crystal	system	functional	remark	relative electronic energy of the singlet (triplet = 0) [eV]
gaseous NiHI	name: hydridoiodonickel	r2SCAN-D4//ωB97X-D3(BJ)	the singlet is spin-contaminated, so the true gap may differ much; an electronic state is unsure	0.43
gaseous WO	name: tungsten monoxide	ωB97M-V//ωB97X-D3(BJ)	the singlet is spin-contaminated, so the true gap is probably about twice this; a ground state's spin is unsure	0.39